Calculations on CH3OH(a) → CH3(a) + OH(a) on Ru(0001) precovered with 5.9 × 10¹⁴ CO/cm² (periodic surface cell of 1.02 square nanometres) with rev-vdW-DF2 yield a r(C···O) of the scissile bond in the transition structure of 2.09 angstrom, a ν_imag of the transition state (magnitude, slab frozen) of 499 cm^-1, a Bader charge on the adsorbate in the transition state (net) of -0.13 e and a zero-point vibrational energy correction to the forward reaction barrier of -0.15 eV.
Calculations on the reaction CCCHCO* → CCHCC* + O* on Ir(100) with rev-vdW-DF2 yield a r(C···O) of the scissile bond in the transition structure of 2.01 angstrom, a ν_imag of the transition state (magnitude, slab frozen) of 385 cm^-1, a Bader charge on the adsorbate in the transition state (net) of -1.31 e and a zero-point vibrational energy correction to the forward reaction barrier of -0.05 eV.